r²SCAN gives LaNi2GaGe (I4mm, No. 107) a G-modulus of 28 GPa and a Young's modulus (Y) of 78 GPa.
r²SCAN predicts that RbFe(CO3)2 (P-42_1m, No. 113) has a maximum on-site magnetic moment of 3.78 μB, a μ_0M_s of 0.00 T and an energy of the lowest non-ferromagnetic order relative to the ferromagnetic state of -47 meV per magnetic atom.
r²SCAN predicts that CeNiC2 (Amm2, No. 38) has a maximum on-site magnetic moment of 0.76 μB and a magnitude of the spin polarization at the Fermi level of 0.0 %.
r²SCAN predicts that Be6C2N (P-3m1, No. 164) has a formation energy of -0.2 eV/atom.
r²SCAN gives Ni2SiAs (P2_1/m, No. 11) a mass per unit volume of 6.96 g/cm3, a decomposition energy (negative if stable) of 84 meV/atom, an E_coh of 4.55 eV/atom and a density of states at the Fermi energy of 0.42 per eV per atom.
HSE06 predicts that Hg8Br3Cl (Cm, No. 8) has a calculated lowest direct bandgap of 1.74 eV.
r²SCAN+rVV10 predicts that FeGa2Ge (P4_2/mnm, No. 136) has a formation energy of 0.0 eV/atom.
PBE force theorem predicts that Mn5Co2PtAs2 (P4_2/mmc, No. 131) (transition: Néel) has a Weiss constant θ from force-theorem Jij of -965 K, a magnon bandwidth W (force theorem) of 408 meV and a magnon velocity from the magnetic force theorem of 37.8 km s⁻¹.
r²SCAN+U gives PbBeMnO4 (Pnma, No. 62) a mass per unit volume of 6.75 g/cm3 and a decomposition energy (negative if stable) of 64 meV/atom.
r²SCAN gives HfZrTi4 (P6/mmm, No. 191) (remark: the magnetic order is undecided) a maximum on-site magnetic moment of 0.69 μB, a μ_0M_s of 0.07 T and a magnitude of the spin polarization at the Fermi level of 0.0 %.
r²SCAN predicts that TlAuF4 (P4/m) has a cell volume per atom of 20 Å^3/atom.
PBE0 predicts that LiBF4 (Pmn21) has a calculated VBM–CBM gap of 12.0 eV.
PBE predicts that ScZrCo2Ga2 (Pmn2_1, No. 31) has a mass per unit volume of 6.98 g/cm3, a decomposition energy (negative if stable) of 11 meV/atom, an E_coh of 4.80 eV/atom and a density of states at the Fermi energy of 0.49 per eV per atom.
r²SCAN+D3 predicts that Ca(OH)2·H2O (Pmc2_1, No. 26) has a magnetization M of 0.0 μB per atom.
PBEsol predicts that ThSnF6 (P3) (compare: mixture) has a GGA-PBEsol bandgap Eg of 4.36 eV.
r²SCAN predicts that CdPd2F6 (P2_12_12, No. 18) has a cell volume per atom of 14 Å^3/atom.